Within r²SCAN, the (110) cubic Mo2NbTi surface in Fm-3m (6.7 Å film) is found to have a work function of 4.68 eV.
the (11-20) hexagonal AsN2SZr4 surface in P-6m2 (6.8 Å film) was studied in r2SCAN+D3(BJ), where its work function equals 3.29 eV.